First-principles data

Sr3Cu (space group Pnma)
functional: DFT-r2SCAN
shortest Sr–Cu bond length: 3.13 Å

KH2PO2 (space group C2/c, No. 15)
functional: DFT-r2SCAN
effective electron mass at 10° to the [101] direction: 0.58 m0
effective electron mass at 9° to the [10−1] direction: 1.5 m0
electron effective mass along the b axis: 5.7 m0

La-Au-Ga compound LaAu4Ga4 (space group P4_2/nmc, No. 137)
functional: DFT-r2SCAN
absorptive part of the interband relative permittivity at 3 eV: 14
absorptive part of the interband relative permittivity at 5 eV: 5.1

Ta-Mn-Fe compound TaMnFe (space group Imma, No. 74)
functional: DFT-r2SCAN
Re εr at 633 nm wavelength: -1.4
dielectric loss factor ε″ at 633 nm wavelength: 34